We ran HSE06+D3(BJ) on MgTl2S4 [R-3m] (on the lattice of MgTl2Se4) (remark: without LO-TO splitting) and found that its highest Γ-point phonon frequency is 368 1/cm.
We ran PET-OMat-S+D3(BJ) (machine-learned potential) on Ga₃AlAs₃Sb [No. 160] (applied [0001]–[11̄00] shear of +2.4%) (remark: without LO-TO splitting) and found that its highest Γ-point phonon frequency is 345 1/cm.